First-principles data

Compound & Space group & Functional & Mean atomic volume [Å^3/atom] \\
\hline
Mg$_5$Ag & P-62m & rVV10 & 20.8 \\
Sn$_3$Cu$_4$Au & Pmm2 & HISS+SOC & 18.2 \\